{"formula": "B2O5Pb2 (010) surface", "sg": "No. 1", "xc": "r²SCAN+rVV10", "surface energy σ [J m-2]": 0.65}